DFT results

Calculations on the Si-Mg pair (Si_B–Mg_B) in zinc blende boron nitride (spin-1/2 center with charge +1, near-Cs symmetry) with r²SCAN on HSE06 geometries yield a total boron spin population of -0.02 electrons, a total magnesium spin population of 0.02 electrons, a total nitrogen spin population of 0.99 electrons and a total silicon spin population of 0.00 electrons. With r²SCAN+rVV10, we obtain for the reaction O-GaEt2* + H2O2 → O-GaEt(OEt)* + H2O (oxidant's insertion; following O-H* + GaEt3 → O-GaEt2* + C2H6; the grafted Ga is bonded to one O and one OH of the surface) on hydroxylated beta-Ga2O3 (010) surface with 5.8 terminal and 5.8 bridging OH groups per square nanometre (periodic surface cell, 1.37 nm²) a length of the newly formed Ga-O bond in the product of 1.89 Å and a length of the newly formed C-O bond in the product of 1.44 Å. Calculations on vacancy-mediated migration of Ta in OsAl (space group #221) (replacing aluminum, with an aluminum-site vacancy as its partner) with optB86b-vdW on r²SCAN geometries (remark: not checked against measurements; in the lowest pair an atom of Os has filled the Al vacancy and left its own site empty) yield an impurity–vacancy binding energy (positive if attractive) of 0.02 eV. Calculations on a shorted capacitor of polar (Pca21) Hf0.5Zr0.5O2 (001) on Ti-ended TiN(111) and under Ta-ended TaN(111) (8 cation planes thick, ordered alloy, rock-salt TiN and rock-salt TaN strained to fit the film, abrupt single-domain model, polarization counted from cubic fluorite, at the top electrode) with PBEsol on r²SCAN+rVV10 geometries (remark: the same calculation in r2SCAN+rVV10 missed its lab check; an electrode reconstructed; includes any change in the interface's bonding) yield an electron barrier change ΔΦ_n upon polarization switching (away from the electrode minus toward it) of -0.74 eV. Calculations on P bound to the Mo vacancy in Mo3Al (space group #223) (P with 11 Mo and 1 Al neighbors, one Al leaving its site to form the antisite Al_Mo, incl. vacancy formation, μ_P from PH3 consumed and H2 released, μ_Mo from pure Mo) with r²SCAN+rVV10 on rescaled r²SCAN geometries (remark: not checked against measurements) yield an energy of solution ΔE_sol (ZPE not included) of 0.67 eV and a zero-point-corrected dissolution energy (zero-point term from r²SCAN) of 0.47 eV. With DFT (r2SCAN), we obtain for the O-Ti pair (O_i–Ti_Si) in 4H-carborundum (space group #186) (minimum-energy configuration at every charge state) (remark: not checked against measurements) a lowest principal elastic dipole moment at charge +1 and E_F = E_v (positive sign: defect expands the lattice) of 4.0 eV, a middle eigenvalue of the elastic dipole tensor, charge state +1, E_F at the valence band maximum (positive for lattice expansion) of 20.1 eV and a largest elastic dipole eigenvalue at charge +1, Fermi energy at the valence-band maximum (positive if the lattice expands) of 37.7 eV. With r²SCAN ΔSCF, we obtain for a Ga atom (with a share of the trapped electrons; neighbours O at 1.85, 1.86 and 1.90 Å; nearest metal In at 2.60 Å; 3.16 Å from the defect) at interstitial H (charge -1; as a hydroxyl; nearest metals Ga at 2.6 Å, In at 2.7 Å, Ga at 2.8 Å, Ga at 2.9 Å and Ga at 3.2 Å) in indium gallium oxide (amorphous, 1 In per 5 Ga) (remark: not checked against measurements; a learned potential made the glass; metals trap two of the electrons, and in HSE06 such forms are almost never as stable as charge +1; includes a lasting rearrangement of the glass; without the cell's charged background, about 0.2 eV higher per unit of positive charge) a Ga 2p chemical shift in binding energy, referenced to the average of all Ga sites in the defect-free film of -0.85 eV. With DFT (r2SCAN), we obtain for interstitial Zn in amorphous TiSi (relaxation started from the biggest holes in the network, averaged over sites) (remark: not checked against measurements; a learned potential made the glass) a solution energy referenced to bulk Zn of 0.55 eV. With HSE06 ΔSCF on r²SCAN geometries, we obtain for Ag on Cd's site next to a vacancy of Te in zinc-blende CdTe (space group F-43m) (charge +1, atom: Ag with 3 Te at 2.71 Å, part of the defect) (remark: such values missed their lab check, which had only other elements) an Ag 3d core-level binding energy shift relative to substitutional Ag on the Cd site in charge state -1 of 0.85 eV. With DFT (PBEsol), we obtain for Cl substituting for Al at the coincidence interface of Al3Sc(111) with N-terminated wurtzite AlN(000-1) (1.16 nm² of interface per solute atom, surface cell ratio 4:13, relative rotation 13.9°, residual AlN strain 3.2% / 3.2%) (remark: the same calculation in r2SCAN missed its lab check; an idealized interface, with no sites tried inside the AlN; the conductor would break within itself first; the fracture surfaces are metastable) a Rice-Wang change in cleavage work per impurity atom (negative when embrittling), impurity left on the Al3Sc side of the cleaved interface of -2.07 eV. Calculations on the ligand transfer F* + AlCl(CH3)2 → CH3* + AlFCl(CH3), which hands CH3 to a top Ba atom (originally bonded to 7 F) on BaF2(111) surface (1.48 nm^2 surface supercell) with rev-vdW-DF2//r²SCAN+rVV10 (remark: not checked against measurements) yield an adsorption energy E_ads prior to reaction, with negative values for exothermic adsorption of -1.86 eV, a reaction energy at infinite separation of both reactants and products of 1.19 eV, an energy of the adsorbed products relative to the separated reactants, before desorption of -0.89 eV and a reaction energy of the product desorption step of 2.08 eV. Calculations on the Sr-C pair (Sr_Hf–C_O) in ordered Hf0.5Zr0.5O2 (space group #7) (polar orthorhombic phase, Hf and Zr in alternate (001) planes, charge +1, spin 1/2, on the O site with 2 Hf and 2 Zr at a mean 2.19 Å, about C1 symmetry, nucleus: Zr with 7 O at 2.01 to 2.31 Å, 3.26 Å from the atom with the most spin) with hybrid DFT (HSE06) (remark: this charge is never the stable one; the isotropic part is numerically unsure by about 3 MHz; the isotropic part lacks core polarization) yield an isotropic hyperfine parameter a for zirconium-91 of -19.4 MHz. With ωB97M-V//ωB97X-D3(BJ), we obtain for the gas-phase protolysis MoO(OH)Cl3 + H2O → MoO(OH)2Cl2 + HCl a quantum tunnelling correction factor at 100 °C from the Eckart model for the highest transition state of 1.3, a quantum tunnelling correction factor at 200 °C from the Eckart model for the highest transition state of 1.2, a quantum tunnelling correction factor at 300 °C from the Eckart model for the highest transition state of 1.1 and a quantum tunnelling correction factor at 400 °C from the Eckart model for the highest transition state of 1.1. With DFT (r2SCAN), we obtain for a Zn atom (bonded to 4 O; 3.02 Å from the defect) at an O vacancy holding one H (charge -1; as H on metal; the missing O was bonded to 4 In; nearest metals In at 1.5 Å, In at 2.1 Å, In at 2.2 Å, In at 2.5 Å and Zn at 3.7 Å) in amorphous In-Ga-Zn-O (In:Ga:Zn = 5:1:6) (remark: such values missed their lab check; a learned potential made the glass; it may ionize in a larger cell; metals trap two of the electrons, and in HSE06 such forms are almost never as stable as charge +1) a ⁶⁷Zn C_Q of 19.3 MHz and an asymmetry η_Q of the quadrupole coupling tensor of 0.89. With rev-vdW-DF2//r²SCAN+rVV10, we obtain for HfCp(NMe2)3 adsorbed on fluorinated rutile SnO2(110), with 4.7 terminal F and 4.7 bridging F per nm² (coverage 0.78 per nm², reacted: its Hf on 2 F, rearranged, and in the adsorbate 5 Hf-C bonds opened and 1 C-N bond formed) (remark: not checked against measurements; electrons probably enter the slab's conduction band, so it's sensitive to the cell and method; depends on the slab's thickness; other products may be lower) an adsorption energy of the reacted state relative to the gas-phase molecule (negative if exothermic) of -3.72 eV. Calculations on the band of the symmetric Si-O stretch of OH bonded to Si (mixed with the bend of OH bonded to Si; one mode per cell) on amorphous SiO2 slab terminated with 2.1 O-Si(CH3)3 and 2.1 OH per nm² of surface (supercell cross-section 1.5 nm²) with rev-vdW-DF2 (remark: such values missed their lab check in r2SCAN+rVV10; one small patch, and a learned potential made the glass) yield a vibrational frequency in the harmonic approximation of 932 cm⁻¹. With optB88-vdW//rev-vdW-DF2, we obtain for the reaction Si3H8* → SiH3SiHSiH3* + H* on Si-terminated NbSi2(10-12) precovered with 7.8 CH3 per nm² (cell cross-section 1.53 nm^2) (remark: the same calculation in rev-vdW-DF2 missed its lab check on clean surfaces' barriers; the barrier may be too high, as the path starts above the reactants' lowest state; the surface itself rearranges; the layer rearranges into a higher form than its reference, and a lower one may exist; may include a further rebuilding of the surface; it binds differently on the clean surface) a difference in gas-referenced transition-state energy between the covered and clean surfaces (covered − clean) of 1.84 eV. Calculations on a PtSSe (S-Pt-Se from the bottom) on PtSe2 bilayer in AbC AbC stacking (site order bottom to top, uppercase = anion, coherently strained layers) with rev-vdW-DF2 with spin-orbit coupling (remark: not checked against measurements) yield a VBM relative to the vacuum level above (at 0.21 of the way from Γ to K) of -4.782 eV, a layer-projected weight of the valence band maximum (VBM) on layer 1 from the bottom of 64 %, a layer-projected weight of the valence band maximum (VBM) on layer 2 from the bottom of 36 %, a lowest conduction-band energy referred to the vacuum above (at 0.52 of the way from the zone centre to M) of -4.529 eV, a CBM weight on layer 1 from the bottom of 34 % and a CBM weight on layer 2 from the bottom of 66 %. Calculations on Cl diffusion along the Σ3 (110) twist grain boundary in bcc Mo with DFT (r2SCAN) (remark: this method missed its lab check) yield a [1-12] diffusion activation energy, migration plus any defect formation of 2.57 eV, a [1-1-1] diffusion activation energy, migration plus any defect formation of 2.61 eV, an activation energy in the easiest direction minus the bulk value of -0.49 eV and a Q_gb,min − Q_bulk + E_seg of -1.11 eV. With HSE06 on r²SCAN geometries, we obtain for an extra Y atom in fluorosilicate glass (SiOF) with 7% F (q = +2 e, Fermi level in mid-gap, arithmetic mean over the global-minimum sites of the cells) (remark: not checked against measurements; the glass is a bond-switching model) a solution energy relative to a free yttrium atom of -4.19 eV. With B3LYP-D4/C-PCM, we obtain for the first transition state in the aqueous cleavage of the Si-O bond of Si(OH)3-OAl(OH)2(H2O) (a cluster model of a silicate of Al) by water (helped by H3PO4) (3 further explicit waters, etchant at 1 mol/L, associative path; at this point: Si-O forms and H transfer) a Si–O_LG distance (LG: leaving group) of 1.717 Å, a magnitude of the unstable-mode frequency of 114 cm⁻¹, a Si-O distance (forming bond) of 2.260 Å and a bond angle between the attacking and departing groups of 177 degrees. Calculations on an intermediate of the gas-phase ligand exchange Rh(MeCp)(chd) + Al(CH3)3 → Rh(CH3)(chd) + Al(MeCp)(CH3)2 (singlet, with both the old and the new bonds; chd: 1,3-cyclohexadiene) with ωB97X-D3(BJ) yield a distance between the Rh and C atoms whose bond is broken in the reaction of 2.32 Å, a Mayer bond order (MBO) of the Rh–C bond cleaved during the reaction of 0.80, a distance between the Al and C atoms whose bond is broken in the reaction of 2.21 Å, a Mayer bond order (MBO) of the Al–C bond cleaved during the reaction of 0.44, a Rh–C distance (bond formed in the reaction) of 2.15 Å and a MBO of the Rh–C bond that forms in the reaction of 0.68. Calculations on an O atom (bonded to 2 Ga and 1 Zn; 2.54 Å from the defect) at interstitial H (charge -1; as H on metal; nearest metals Zn at 1.7 Å, Ga at 1.7 Å, Zn at 2.8 Å, Ga at 3.1 Å and Ga at 3.1 Å) in gallium zinc oxide (amorphous, 5 Ga per 1 Zn) with DFT (r2SCAN) (remark: such values missed their lab check; a learned potential made the glass; usually not the lowest form at this charge) yield a ¹⁷O QCC (C_Q) of 5.43 MHz and an asymmetry η_Q of the quadrupole coupling tensor of 0.76. Calculations on a Ga atom (with a share of the trapped electrons; neighbours O at 1.85, 1.90 and 1.90 Å; nearest metal Ga at 2.43 Å; 1.11 Å from the defect) at an O vacancy (charge 0; the missing O was bonded to 1 In and 2 Ga; nearest metals Ga at 1.1 Å, Ga at 1.7 Å, In at 2.6 Å, In at 3.0 Å and Zn at 3.3 Å) in amorphous In-Ga-Zn-O (In:Ga:Zn = 2:1:1) with r²SCAN ΔSCF (remark: not checked against measurements; a learned potential made the glass) yield a Ga 2p chemical shift in binding energy, referenced to the average of all Ga sites in the defect-free film of -0.51 eV.